Calculated properties

Q: What does GGA-PBEsol give for monoclinic WSb2S (110) (space group C2/m) (15.6 Å thick layer)?
A: The work function φ is 4.4 eV.

Task: estimate the SevenNet-l3i5 (machine-learned potential) result for rhombohedral Al2HfSc4 (11-20) (space group R-3m) (9.6 Å thick layer).
Answer: specific surface energy 1.0 J/m2

Q: What does HSE06@PBE give for a neutral V(Te) center (site 4 of 5) in trigonal Zn3Cd3SeTe5 (space group P3m1) (supercell of 36 atoms)?
A: The theoretical largest gap near E_F is 1.015 eV and the theoretical highest occupied to lowest unoccupied eigenvalue gap is 1.015 eV.

Task: estimate the optB88-vdW result for orthorhombic CoFe4 (010) (space group Fmmm) (7.9 Å thick layer).
Answer: work function φ 4.7 eV

Task: estimate the PBEsol0 result for rhombohedral GeSb2S4 (space group R3m).
Answer: theoretical largest gap near E_F 0.737 eV and theoretical highest occupied to lowest unoccupied eigenvalue gap 0.737 eV

Q: What does optPBE-vdW give for cubic terbium hexaboride (space group Pm-3m)?
A: The near-Fermi-level density of states (DOS, window half-width ≈ 0.2 eV) is 1.888 states/eV per atom, the near-E_F spin polarization is -96.24 % and the largest single-site spin moment (m_max) is 5.506 μ_B.

Task: estimate the r²SCAN result for monoclinic Ni3CoB4 (space group Cm).
Answer: volume 8 Å³/atom

Task: estimate the LDA result for a neutral V(Mo) center in tetragonal Ga5MoSc2 (space group I4mm) (pure-element reservoirs, 32-atom supercell) (remark: doubtful: it includes the strain energy of another functional's geometry).
Answer: formation energy 1.0 eV

Task: estimate the r²SCAN result for Ru6Al5P (space group Immm).
Answer: volume 13 Å³/atom

Q: What does HSE give for a neutral He(i) center in monoclinic MoLa2O6 (space group P21/c) (pure-element reservoirs, 36-atom supercell)?
A: The formation energy is 0.3 eV.

Q: What does r²SCAN give for tetragonal AuPt2 (space group I4/mmm)?
A: The volume is 16 Å³/atom.

Task: estimate the r2SCAN+rVV10 result for orthorhombic V3C (010) (space group Pnma) (6.5 Å thick layer).
Answer: specific surface energy 3.4 J/m2